Computed values

Within r2SCAN meta-GGA, the nickel vanadium telluride Ni$_2$VTe$_2$ in No. 99 is found to have a total magnetic moment per atom of 0.28 μB/atom.